CrGaB2O6 (R-3) by WC (remark: doubtful) → mean electron mass 3.90 m_e
Cs8AgAuBr6 (Immm) by r2SCAN → mean electron mass 0.62 m_e
CdBe7S5Se3 (P3m1) by vdW-DF2 → mean electron mass 1.06 m_e
NaBaHgBi (F-43m), (111) biaxial strain, ε = +1.5% by WC (remark: doubtful) → mean electron mass 0.33 m_e
Y3LuC3 (Cc) by r2SCAN → mean electron mass 0.23 m_e
ZrMo2S8 (P-3m1) by TASK → mean electron mass 0.64 m_e
dinickel orthosilicate spinel, uniaxial ε_[111] = -1.5%, ε_⊥ = 0 by PBEsol → mean electron mass 1.05 m_e
Cu2In2S3Te (C2) by r2SCAN → mean electron mass 0.07 m_e
Ga2Se2Te (I41md), (001) biaxial strain, ε = -1.5% by HSE06 (remark: doubtful) → mean electron mass 0.37 m_e
strontium metasilicate (Pm-3m) by r2SCAN → mean electron mass 0.33 m_e
CdMg7S6Se2 (P3m1), (0001) biaxial strain, ε = +1% by HSE06 → mean electron mass 0.27 m_e
LiVTe2 (P63/mmc) by PBEsol (remark: doubtful) → mean electron mass 0.75 m_e
scandium(III) bromide (P63/m) by PBEsol (remark: doubtful) → mean electron mass 1.32 m_e
Ge3Cl2Br4 (P-3m1), +3.6% biaxial strain in the (0001) plane by LDA → mean electron mass 0.46 m_e
CrFCl2 (Immm), +2% biaxial strain in the (001) plane, other dimensions held by vdW-DF-C09 (remark: doubtful) → mean electron mass 0.94 m_e
C32H34N2O2Se2 (P-1) by r2SCAN+D3(BJ) (remark: doubtful) → mean electron mass 2.81 m_e
Mg2TaN3 (Cmce) by r2SCAN → mean electron mass 0.42 m_e
CsCrTe2 (R3m) by SCAN → mean electron mass 0.36 m_e
CaPbCl4 (C2/m) by r2SCAN+rVV10 → mean electron mass 0.95 m_e
C8H14O4 (P1), at 2 GPa by HSE06+D3(BJ) (remark: doubtful) → mean electron mass 6.38 m_e
InAlO3 (R3c), (0001) biaxial strain, ε = -0.5% by SCAN+rVV10 → mean electron mass 0.32 m_e
C12H12S4 (P21/c), at 2 GPa by r2SCAN+D3(BJ) (remark: doubtful) → mean electron mass 8.33 m_e
CuIn3P2Te2 (P-4m2) by r2SCAN (remark: doubtful: the gap is so narrow that the bands may be inverted) → mean electron mass 0.04 m_e
Ba2GaNbO6 (P4/mmm), uniaxially strained by -1.6% along [100] by PBEsol (remark: doubtful) → mean electron mass 0.41 m_e